- ferroelectric orthorhombic hafnium dioxide, substitutional carbon impurity at the oxygen site adjacent to a substitutional tantalum impurity at the hafnium site (C_O–Ta_Hf), charge 0, spin 1/2, on the O site with 3 Hf at a mean 2.10 Å, about C1 symmetry, nucleus: Ta with 1 C at 1.96 Å and 6 O at 2.04 to 2.25 Å, part of the defect, 1.96 Å from the atom with the most spin: PBEsol on HSE06 geometries (remark: transition-metal guests' couplings missed their lab check; this charge is never the stable one; much of the isotropic part may be the PAW potential's error; the PAW potential made test molecules' isotropic parts too large; the electron may be partly the host's own; the orbital term is left out, and may be large; the isotropic part lacks core polarization) isotropic ¹⁸¹Ta hyperfine coupling a -43.2 MHz
- sapphire (aluminium oxide), substitutional tantalum impurity at the aluminum site (Ta_Al), charge -1, spin 3/2, about C3 symmetry, nucleus: Ta with 6 O at 2.11 to 2.16 Å, part of the defect and with the most spin: PBEsol on HSE06 geometries (remark: transition-metal guests' couplings missed their lab check; much of the isotropic part may be the PAW potential's error; the PAW potential made test molecules' isotropic parts too large; the orbital term is left out, and may be large; the isotropic part lacks core polarization) isotropic ¹⁸¹Ta hyperfine coupling a -277 MHz
- tetragonal rutile stannic oxide, substitutional aluminum impurity at the tin site adjacent to a substitutional tantalum impurity at the tin site (Al_Sn–Ta_Sn), charge +1, spin 1/2, about Cs symmetry, nucleus: Ta with 6 O at 1.92 to 2.06 Å, part of the defect, 4.7 Å from the atom with the most spin: DD-PBE0 on HSE06 geometries (remark: transition-metal guests' couplings missed their lab check; the PAW potential made test molecules' isotropic parts too large; the isotropic part lacks core polarization) isotropic ¹⁸¹Ta hyperfine coupling a -0.39 MHz
- monoclinic ZrO2 in P21/c, Ta on Zr's site next to interstitial O, charge 0, spin 1/2, about C1 symmetry, nucleus: Ta with 7 O at 1.94 to 2.31 Å, part of the defect, 3.73 Å from the atom with the most spin: PBEsol on HSE06 geometries (remark: transition-metal guests' couplings missed their lab check; this charge is never the stable one; the PAW potential made test molecules' isotropic parts too large; the isotropic part lacks core polarization) isotropic ¹⁸¹Ta hyperfine coupling a -0.82 MHz
- ordered Hf₀.₅Zr₀.₅O₂ in Pc, #7, substitutional tantalum impurity at the hafnium site adjacent to a substitutional yttrium impurity at the zirconium site (Ta_Hf–Y_Zr), polar orthorhombic phase, Hf and Zr in alternate (001) planes, charge +1, spin 1/2, about C1 symmetry, nucleus: Ta with 7 O at 1.92 to 2.26 Å, part of the defect, 4.84 Å from the atom with the most spin: hybrid DFT (HSE06) (remark: transition-metal guests' couplings missed their lab check; a lower, rearranged state exists; the PAW potential made test molecules' isotropic parts too large; the isotropic part lacks core polarization; in a test radical the isotropic part was over 25% off the all-electron value) isotropic ¹⁸¹Ta hyperfine coupling a 0.27 MHz